Within ωB97M-V/SMD//B3LYP-D4, the first transition state in the aqueous cleavage of the Ti-O bond of Ti(OH)F2-OTi(OH)3 (a cluster model of TiO2) by H2O2 (keeping its O-O bond) (3 further explicit waters, etchant at 1 mol/L, a path on which the metal first binds the new group; at this point: Ti-O forms) is found to have a WBI(Ti–O_leaving) of 0.75, an IAO atomic charge at the Ti centre of 1.57 e, a q_IAO(leaving O) of -0.71 e and a forming-bond Ti–O Wiberg index of 0.04.